Computed values

the RuRh5Al6 (001) surface in Immm (6.3 Å thick film) was studied in r2SCAN+D3(BJ)-ATM (remark: doubtful), where its electronic density of states near the Fermi level (within about 0.2 eV) equals 0.393 states/eV per atom.
The (110) surface of MoIr3Al2 in P4/mmm (12.2 Å film) was studied in DFT-HSE06, where its electronic density of states near the Fermi level (within about 0.2 eV) equals 0.325 states/eV per atom.
the CaMgAgGa (110) surface in F-43m (12.2 Å thick film) was studied in DFT-r2SCAN, where its electronic density of states near the Fermi level (within about 0.2 eV) equals 0.459 states/eV per atom.
Within DFT-r2SCAN, the TaPd (110) surface in P4/mmm (5.9 Å thick film) is found to have an electronic density of states near the Fermi level (within about 0.2 eV) of 0.712 states/eV per atom.
Within DFT-r2SCAN, the SrNiGe2 (100) surface in Cmmm (4.1 Å thick film) is found to have an electronic density of states near the Fermi level (within about 0.2 eV) of 0.539 states/eV per atom.
the Mg2Y3Au3Zn (010) surface in Amm2 (6.5 Å thick film) was studied in DFT-r2SCAN, where its electronic density of states near the Fermi level (within about 0.2 eV) equals 0.906 states/eV per atom.
A (110) surface slab of MgNi2Ga (t ≈ 8 Å, outermost Ga atoms replaced with In) was studied in DFT (LDA) (remark: doubtful), where its electronic density of states near the Fermi level (within about 0.2 eV) equals 0.471 states/eV per atom.
Within WC, the (0001) surface of Ti2Pd2Sn in R-3m (14.2 Å film) is found to have an electronic density of states near the Fermi level (within about 0.2 eV) of 0.879 states/eV per atom, a spin polarization around the Fermi energy of 29.46 % and a maximum local spin moment of 0.445 Bohr magnetons.